{"compound": "bare w-ZnO(10-10)", "system": "C atom (in CHO2; bonded to H and 2 O) of reacted HCOOH (split into CHO2 (on Zn) and H (on O)), coverage 0.75 per nm²", "method": "HSE06 ΔSCF on r2SCAN+rVV10 geometries", "remark": "other products may be lower; less sure, as electrons probably drifted into a level that the hole pulls down", "core-level C 1s binding energy (from the vacuum level of the adsorbate-free surface, calibrated to one measured line) [eV]": 293.95}
{"compound": "bare AlN(10-10)", "system": "C atom (in C2H5; bonded to 3 H and C) of reacted AlEt3 (split into C4H10Al (on Al and N) and C2H5 (on Al)), coverage 1.08 per nm²", "method": "HSE06 ΔSCF on r2SCAN+rVV10 geometries", "remark": "its lab check passed, but had no case like this; other products may be lower", "core-level C 1s binding energy (from the vacuum level of the adsorbate-free surface, calibrated to one measured line) [eV]": 289.63}
{"compound": "clean diamond(100)-(2×1) surface with symmetric dimers", "system": "C atom (bonded to H, N and C) of intact adsorbed pyridine, coverage 0.99 per nm²", "method": "PBEsol ΔSCF on r2SCAN+rVV10 geometries", "core-level C 1s binding energy (from the vacuum level of the adsorbate-free surface, calibrated to one measured line) [eV]": 291.02, "core-level C 1s binding-energy shift (relative to the substrate's own line) [eV]": -0.04}
{"compound": "hydroxylated β-Ga2O3(010) surface with 5.8 terminal and 5.8 bridging OH groups per nm²", "system": "C atom (in C4H10GaO3; bonded to 3 H and C) of the adsorbed product of the step O-GaEt2* + O3 → O-GaEt(CH2CH2-OOOH)* (earlier: GaEt3 binds at O-H and loses Et as C2H6), coverage 0.73 per nm²", "method": "r2SCAN ΔSCF on r2SCAN+rVV10 geometries", "remark": "its lab check passed, but had no case like this; the product may have lower forms", "core-level C 1s binding energy (from the vacuum level of the adsorbate-free surface, calibrated to one measured line) [eV]": 289.59}
{"compound": "bare Ti(0001) surface", "system": "C atom (in C5HF4O2; bonded to 2 F and C; one of 2 alike) of reacted hexafluoroacetylacetone (enol) (split into C5HF4O2 (on Ti), 2 × F (on Ti) and H (on Ti)), coverage 0.84 per nm²", "method": "RPBE ΔSCF on r2SCAN+rVV10 geometries", "remark": "its lab check passed, but had no case like this; other products may be lower", "core-level C 1s binding energy (from the Fermi level, calibrated to one measured line) [eV]": 288.20}
{"compound": "(2×2)-O/Ru(0001) (0.25 ML, hcp hollow)", "system": "C atom (in C6H8Ru; bonded to 2 H and 2 C; one of 2 alike) of reacted (benzene)(1,3-cyclohexadiene)ruthenium (split into C6H8Ru (on O and Ru) and C6H6 (with no bond to the surface)), coverage 0.99 per nm²", "method": "PBEsol ΔSCF on r2SCAN+rVV10 geometries", "remark": "its lab check passed, but had no case like this; other products may be lower", "core-level C 1s binding energy (from the Fermi level, calibrated to one measured line) [eV]": 284.90}
{"compound": "α-cristobalite SiO2(101) surface carrying 4.9 Si-H per nm²", "system": "C atom (in C2H5O2; bonded to 3 H and C) of reacted acetic acid (turned into C2H5O2 (with H from the slab, on Si)), coverage 0.61 per nm²", "method": "HSE06 ΔSCF on r2SCAN+rVV10 geometries", "remark": "its lab check passed, but had no case like this; other products may be lower", "core-level C 1s binding energy (from the vacuum level of the adsorbate-free surface, calibrated to one measured line) [eV]": 290.51}
{"compound": "bare bixbyite Y2O3(111)", "system": "C atom (in C5HF6O2; bonded to 3 F and C; one of 2 alike) of reacted hexafluoroacetylacetone (enol) (split into C5HF6O2 (on Y) and H (on O)), coverage 0.52 per nm²", "method": "HSE06 ΔSCF on r2SCAN+rVV10 geometries", "remark": "its lab check passed, but had no case like this; other products may be lower; less sure, as electrons probably drifted into a level that the hole pulls down", "core-level C 1s binding energy (from the vacuum level of the adsorbate-free surface, calibrated to one measured line) [eV]": 298.33}
{"compound": "Si(100)-(2×1) slab with one OH at the same end of every dimer in a row and one H at the opposite end", "system": "C atom (in C12H31MoN4; bonded to 3 H and N; C-N 1.47 Å; one of 2 alike) of reacted Mo(NtBu)2(NMe2)2 (turned into C12H31MoN4 (with H from the slab, on O)), coverage 0.42 per nm²", "method": "PBEsol ΔSCF on r2SCAN+rVV10 geometries", "remark": "its lab check passed, but had no case like this; the surface is metastable, as it has a lower form; other products may be lower", "core-level C 1s binding energy (from the vacuum level of the adsorbate-free surface, calibrated to one measured line) [eV]": 289.85}
{"compound": "NH2/NH-terminated β-Si3N4(0001) with 6.0 NH2 nm⁻² and 6.0 NH nm⁻²", "system": "C atom (in C4H12N2Si; bonded to 3 H and N; one of 3 alike) of the adsorbed product of the step N-SiH(NMe2)2* + H → N-SiH(NMe2)(NMeCH2)* + H2 (earlier: SiH(NMe2)3 binds at N-H and loses NMe2 as HNMe2), coverage 0.67 per nm²", "method": "r2SCAN ΔSCF on r2SCAN+rVV10 geometries", "remark": "its lab check passed, but had no case like this; the product may have lower forms", "core-level C 1s binding energy (from the vacuum level of the adsorbate-free surface, calibrated to one measured line) [eV]": 290.12}
{"compound": "structurally distorted (100)-oriented cubic TaN with a bare surface", "system": "C atom (bonded to 3 H and N; one of 4 alike) of intact adsorbed Zr(NEtMe)4, coverage 0.65 per nm²", "method": "RPBE ΔSCF on r2SCAN+rVV10 geometries", "remark": "its lab check passed, but had no case like this; the thin slab distorts; the surface is metastable, as it has a lower form; the slab is probably too thin, so it may be 0.4 eV off; the hole is probably overscreened in this small cell", "core-level C 1s binding energy (from the Fermi level, calibrated to one measured line) [eV]": 286.30}
{"compound": "bare Ir(111) surface", "system": "C atom (in CO; bonded to O, and to Ir of the surface) of reacted Co(CO)3(NO) (split into C2CoNO3 (on Ir) and CO (on Ir)), coverage 0.98 per nm²", "method": "RPBE ΔSCF on r2SCAN+rVV10 geometries", "remark": "its lab check passed, but had no case like this; other products may be lower", "core-level C 1s binding energy (from the Fermi level, calibrated to one measured line) [eV]": 285.96}
{"compound": "hydroxylated α-Al2O3(0001) slab carrying 15.3 bridging OH groups per square nanometer of surface", "system": "C atom (in a molecule with no bond to the surface; bonded to H, C and 2 Co) of intact adsorbed dicobalt hexacarbonyl tert-butylacetylene, coverage 0.73 per nm²", "method": "PBEsol ΔSCF on r2SCAN+rVV10 geometries", "remark": "its lab check passed, but had no case like this", "core-level C 1s binding energy (from the vacuum level of the adsorbate-free surface, calibrated to one measured line) [eV]": 289.13}
{"compound": "hydroxylated m-HfO2(001) at a bridging OH coverage of 7.6 nm⁻²", "system": "C atom (bonded to 2 H, C and S) of intact adsorbed EtSH, coverage 0.95 per nm²", "method": "r2SCAN ΔSCF on r2SCAN+rVV10 geometries", "remark": "its lab check passed, but had no case like this", "core-level C 1s binding energy (from the vacuum level of the adsorbate-free surface, calibrated to one measured line) [eV]": 290.88}
{"compound": "(2×1)-reconstructed Si0.5Ge0.5(100) with each dimer atom capped by a single Cl", "system": "C atom (in CH3In; bonded to 3 H and In) of reacted InMe3 (split into CH3ClIn (with Cl from the slab, on Si) and C2H6 (with no bond to the surface)), coverage 0.82 per nm²", "method": "r2SCAN ΔSCF on r2SCAN+rVV10 geometries", "remark": "its lab check passed, but had no case like this; one random arrangement of the alloy; other products may be lower", "core-level C 1s binding energy (from the vacuum level of the adsorbate-free surface, calibrated to one measured line) [eV]": 288.78}
{"compound": "a-Ta2O5 (4.7 OH/nm²)", "system": "C atom (in C12H29N3Ta; bonded to N and 3 C) of the adsorbed product of the step O-H* + Ta(NtBu)(NEt2)3 → O-Ta(NtBu)(NEt2)2* + HNEt2, coverage 0.79 per nm²", "method": "PBEsol ΔSCF on r2SCAN+rVV10 geometries", "remark": "its lab check passed, but had no case like this; one small patch, and a learned potential made the glass; the surface is metastable, as it has a lower form; the product may have lower forms", "core-level C 1s binding energy (from the vacuum level of the adsorbate-free surface, calibrated to one measured line) [eV]": 289.95}
{"compound": "bare Ge(100) in the p(2×2) buckled-dimer reconstruction", "system": "C atom (bonded to 3 H and C; one of 2 alike) of intact adsorbed acetone, coverage 0.78 per nm²", "method": "r2SCAN ΔSCF on r2SCAN+rVV10 geometries", "core-level C 1s binding energy (from the vacuum level of the adsorbate-free surface, calibrated to one measured line) [eV]": 289.10}
{"compound": "bare Mo(110) surface", "system": "C atom (bonded to 3 H and Hf, and to 3 Mo of the surface) of intact adsorbed Hf(MeCp)2Me(OMe), coverage 0.65 per nm²", "method": "r2SCAN ΔSCF on r2SCAN+rVV10 geometries", "remark": "its lab check passed, but had no case like this; partly dissociated, with a bond stretched by over 18%; at best metastable, as a reacted form is lower", "core-level C 1s binding energy (from the Fermi level, calibrated to one measured line) [eV]": 284.91}
{"compound": "a-InGaZnO4 (6.9 OH/nm²)", "system": "C atom (in C3H7AlO; bonded to H, O and 2 C) of the adsorbed product of the step O-H* + O-AlMe(OiPr)* → (O)2Al(OiPr)* + CH4 (earlier: AlMe2(OiPr) monomer binds at O-H and loses Me as CH4), coverage 0.86 per nm²", "method": "HSE06 ΔSCF on r2SCAN+rVV10 geometries", "remark": "its lab check passed, but had no case like this; one small patch, and a learned potential made the glass; the surface is metastable, as it has a lower form; the product may have lower forms", "core-level C 1s binding energy (from the vacuum level of the adsorbate-free surface, calibrated to one measured line) [eV]": 291.52}
{"compound": "bare Cu(111) surface", "system": "C atom (bonded to H and 2 C; one of 2 alike) of intact adsorbed InCp, coverage 1.14 per nm²", "method": "PBEsol ΔSCF on r2SCAN+rVV10 geometries", "remark": "its lab check passed, but had no case like this", "core-level C 1s binding energy (from the Fermi level, calibrated to one measured line) [eV]": 284.34}
{"compound": "bare Cu2O(111)", "system": "C atom (in C3H9Si; bonded to 3 H and Si; one of 3 alike) of reacted SiHMe3 (split into C3H9Si (on O) and OH (with O from the slab, with no bond to the surface)), coverage 0.81 per nm²", "method": "PBEsol ΔSCF on r2SCAN+rVV10 geometries", "remark": "its lab check passed, but had no case like this; another termination may be more stable; the surface is metastable, as it has a lower form; includes a rearrangement of the slab; other products may be lower", "core-level C 1s binding energy (from the vacuum level of the adsorbate-free surface, calibrated to one measured line) [eV]": 289.46}
{"compound": "W(110)-(2×1) with 0.5 ML of O in threefold hollow sites", "system": "C atom (in CH2O; bonded to H and O, and to W of the surface) of reacted HCOOH (split into CH2O (on W) and O (on W)), coverage 0.88 per nm²", "method": "RPBE ΔSCF on r2SCAN+rVV10 geometries", "remark": "its lab check passed, but had no case like this; other products may be lower", "core-level C 1s binding energy (from the Fermi level, calibrated to one measured line) [eV]": 284.31}
{"compound": "HfO2/SiO2 on strained Si0.75Ge0.25(001) lattice-matched in plane to Si", "system": "added C atom (bonded to 3 H at 1.09 Å and 1 Si at 1.86 Å; 1.3 Å into the amorphous SiO2 from the Si0.75Ge0.25/SiO2 interface at the channel's lower face) at a Si dangling bond (backed by two Ge and one O) with added CH3 (charge 0; 1.1 Å into the amorphous SiO2 from the Si0.75Ge0.25/SiO2 interface at the channel's lower face) in a stack", "method": "HSE06 ΔSCF", "remark": "atoms' shifts narrowly missed their lab check; one small model of the interface; the alloy is an ordered stand-in", "core-level C 1s binding energy (from the valence band maximum of Si0.75Ge0.25, calibrated to one measured line) [eV]": 283.73}
{"compound": "hydroxylated monoclinic ZrO2(-111), with 4.5 bridging OH per nm²", "system": "C atom (bonded to H, 2 C and Mg; one of 5 alike) of intact adsorbed MgCp2, coverage 0.75 per nm²", "method": "HSE06 ΔSCF on r2SCAN+rVV10 geometries", "remark": "its lab check passed, but had no case like this; partly dissociated, with a bond stretched by over 18%; a bond of the surface opens", "core-level C 1s binding energy (from the vacuum level of the adsorbate-free surface, calibrated to one measured line) [eV]": 288.15}
{"compound": "bare Pt(111)", "system": "C atom (in C9H15Pt; bonded to 3 C and Pt) of the adsorbed product of the step Pt(MeCp)Me3 → C9H15Pt* + H* (Pt(MeCp)Me3 dissociates at a C-H bond of the ring's methyl), coverage 0.94 per nm²", "method": "RPBE ΔSCF on r2SCAN+rVV10 geometries", "remark": "its lab check passed, but had no case like this; the program warned about the relaxation's electronic state; the product may have lower forms", "core-level C 1s binding energy (from the Fermi level, calibrated to one measured line) [eV]": 284.60}
{"compound": "bare, unpassivated (110) NiAl", "system": "C atom (in a molecule with no bond to the surface; bonded to 3 H and N; C-N 1.45 Å; one of 2 alike) of intact adsorbed Ta(NMe2)5, coverage 1.08 per nm²", "method": "PBEsol ΔSCF on r2SCAN+rVV10 geometries", "remark": "its lab check passed, but had no case like this; the hole is probably overscreened in this small cell; a charge-transfer final state, so the main line may lie higher", "core-level C 1s binding energy (from the Fermi level, calibrated to one measured line) [eV]": 286.44}
{"compound": "bare (101) surface of anatase TiO2", "system": "C atom (bonded to 3 H and C) of intact adsorbed BuSH, coverage 0.86 per nm²", "method": "HSE06 ΔSCF on r2SCAN+rVV10 geometries", "remark": "its lab check passed, but had no case like this", "core-level C 1s binding energy (from the vacuum level of the adsorbate-free surface, calibrated to one measured line) [eV]": 290.15}
{"compound": "hydroxyl-covered hexagonal La2O3(0001) bearing 10.0 OH groups per square nanometer", "system": "C atom (in C6H16N2Zr; bonded to 3 H and N; one of 2 alike) of the adsorbed product of the step O-H* + O-Zr(NEtMe)3* → (O)2Zr(NEtMe)2* + HNEtMe (earlier: Zr(NEtMe)4 binds at O-H and loses NEtMe as HNEtMe), coverage 0.83 per nm²", "method": "PBEsol ΔSCF on r2SCAN+rVV10 geometries", "remark": "its lab check passed, but had no case like this; one of several forms of this termination; the surface is metastable, as it has a lower form; the product may have lower forms; a little less sure, as it converged slowly", "core-level C 1s binding energy (from the vacuum level of the adsorbate-free surface, calibrated to one measured line) [eV]": 288.97}
{"compound": "bare, unpassivated (110) GaAs", "system": "C atom (bonded to 3 H and C) of intact adsorbed Pt(MeCp)Me3, coverage 0.74 per nm²", "method": "r2SCAN ΔSCF on r2SCAN+rVV10 geometries", "remark": "its lab check passed, but had no case like this; partly dissociated, with a bond stretched by over 18%", "core-level C 1s binding energy (from the vacuum level of the adsorbate-free surface, calibrated to one measured line) [eV]": 289.94}
{"compound": "bare, unpassivated (100) TiN", "system": "C atom (in C6H18N3Sn; bonded to 3 H and N; one of 6 alike) of the adsorbed product of the step Sn(NMe2)4 → Sn(NMe2)3* + NMe2*, coverage 0.86 per nm²", "method": "RPBE ΔSCF on r2SCAN+rVV10 geometries", "remark": "its lab check passed, but had no case like this; the product may have lower forms; the hole is probably overscreened in this small cell", "core-level C 1s binding energy (from the Fermi level, calibrated to one measured line) [eV]": 286.24}
{"compound": "bare Rh(111) surface", "system": "C atom (bonded to H and 2 C, and to Rh of the surface; one of 6 alike) of intact adsorbed CoCp2, coverage 1.01 per nm²", "method": "RPBE ΔSCF on r2SCAN+rVV10 geometries", "remark": "its lab check passed, but had no case like this; partly dissociated, with a bond stretched by over 18%; includes a rearrangement of the slab", "core-level C 1s binding energy (from the Fermi level, calibrated to one measured line) [eV]": 284.23}
{"compound": "bare, unpassivated (10-10) GaN", "system": "C atom (in C2H6N; bonded to 3 H and N; one of 2 alike) of reacted SiH(NMe2)3 (split into C4H13N2Si (on Ga and N) and C2H6N (on Ga)), coverage 1.01 per nm²", "method": "HSE06 ΔSCF on r2SCAN+rVV10 geometries", "remark": "its lab check passed, but had no case like this; other products may be lower", "core-level C 1s binding energy (from the vacuum level of the adsorbate-free surface, calibrated to one measured line) [eV]": 290.11}